DFT results

product complex of the gas-phase ligand exchange Al(CH3CH(CH3)O)(CH3)2 + AlH3 → AlH(CH3CH(CH3)O)(CH3) + AlH2(CH3), multiplicity = 1 by ωB97X-D3(BJ) => bond order (Mayer) of the additional O···Al bonding interaction between the reactants 0.64, Hirshfeld charge of the first reactant fragment 0.03 e